Q: What does PBE give for the (100) face of GaAl₂SbAs₂ (I-4m2) (4.2 Å film)?
A: The E_vac − E_CBM is 3.90 eV.

Task: estimate the PBEsol result for the (111) face of Mg₃P₂ (Pn-3m) (13.8 Å film).
Answer: ionization potential 4.39 eV

Task: estimate the MACE-MPA-0 (machine-learned potential) result for the point defect Cd_Ca in 6R-CaSi₂ (1 in 8).
Answer: substitution energy E_sub 2.02 eV

Q: What does PBE give for the (001) face of ordered W₀.₅Mo₀.₅ (Pmmm) (15.6 Å film)?
A: The mean density of states in a window of roughly ±0.2 eV centred on EF is 0.649 states/eV per atom.

Task: estimate the PBE result for the point defect Sb_Sn in TiSnO₄ (I-4m2) (1 in 5).
Answer: substitution energy E_sub 1.49 eV

Q: What does LDA give for the (11-20) surface of ilmenite-type MgSnO3 (R-3) (5.2 Å film)?
A: The surface energy σ is 1.63 J m-2.

Task: estimate the PBE result for Ge₃SnSi₂N₈ (Pm).
Answer: calculated band gap 2.25 eV

Task: estimate the PBE result for the (110) face of FeNi₂Zn (Pmmm) (4.1 Å film) (remark: doubtful: it includes the strain energy of another functional's geometry).
Answer: surface energy σ 1.94 J m-2